VRh3Ga2 in P4/mmm, (110) surface, 4.0 Å film / HSE06 hybrid DFT / average DOS within approximately ±0.2 eV of the Fermi level: 0.711 states/eV per atom